Simulation summary

At the r²SCAN+rVV10 level, AsSe2 (C2/m) (remark: has imaginary modes) shows a most negative phonon frequency of -76 cm⁻¹, a highest phonon frequency ω_max of 283 cm⁻¹ and a maximum ω_LO(Γ) of 280 cm⁻¹.
At the r²SCAN+rVV10 level, KCuCl2 (R-3m) (remark: has imaginary modes) shows a most negative phonon frequency of -15 cm⁻¹, a highest phonon frequency ω_max of 425 cm⁻¹ and a maximum ω_LO(Γ) of 425 cm⁻¹.
According to r²SCAN+U, Sr2CoMoO6 (C2/m) (remark: has imaginary modes) has a most negative phonon frequency of -48 cm⁻¹ and a highest phonon frequency ω_max of 804 cm⁻¹.
At the DFT (r2SCAN) level, Ba3La2MoO9 (P-3m1) (remark: has imaginary modes) shows a most negative phonon frequency of -159 cm⁻¹ and a highest phonon frequency ω_max of 814 cm⁻¹.
At the DFT (r2SCAN) level, SrHfO3 (P4mm) (remark: has imaginary modes) shows a most negative phonon frequency of -168 cm⁻¹, a highest phonon frequency ω_max of 875 cm⁻¹ and a maximum ω_LO(Γ) of 758 cm⁻¹.
According to DFT (r2SCAN), SrBi2IrO6 (P21/c) (remark: has imaginary modes) has a most negative phonon frequency of -21 cm⁻¹ and a highest phonon frequency ω_max of 614 cm⁻¹.
According to r²SCAN+U, MoSi2O6 (C2/c) (remark: has imaginary modes) has a most negative phonon frequency of -102 cm⁻¹, a highest phonon frequency ω_max of 1203 cm⁻¹ and a maximum ω_LO(Γ) of 1203 cm⁻¹.
At the DFT (r2SCAN) level, Li2TaNbO6 (P4mm) (remark: has imaginary modes) shows a most negative phonon frequency of -79 cm⁻¹, a highest phonon frequency ω_max of 971 cm⁻¹ and a maximum ω_LO(Γ) of 939 cm⁻¹.
At the DFT (r2SCAN) level, Sr2Mg3H10 (C2/m) (remark: has imaginary modes) shows a most negative phonon frequency of -160 cm⁻¹ and a highest phonon frequency ω_max of 1525 cm⁻¹.
At the DFT (r2SCAN) level, Sr2AgCuSe2F2 (P-4m2) (remark: has imaginary modes) shows a most negative phonon frequency of -32 cm⁻¹, a highest phonon frequency ω_max of 372 cm⁻¹ and a maximum ω_LO(Γ) of 372 cm⁻¹.
According to DFT (r2SCAN), TlBa2PrCu2O7 (P4/mmm) (remark: has imaginary modes) has a most negative phonon frequency of -152 cm⁻¹, a highest phonon frequency ω_max of 581 cm⁻¹ and a maximum ω_LO(Γ) of 574 cm⁻¹.
At the DFT (r2SCAN) level, Ta7Ir6B8 (P6/m) (remark: has imaginary modes) shows a most negative phonon frequency of -110 cm⁻¹ and a highest phonon frequency ω_max of 715 cm⁻¹.